Computed values

crystal	symmetry	case	functional	remark	gold Bader net charge at a total defect charge of +5 [e]	gold Bader net charge at a total defect charge of -5 [e]
PbZrO3	Pbam	Au at an interstitial site (Au_i)	r²SCAN	this charge state isn't settled	1.01	-0.66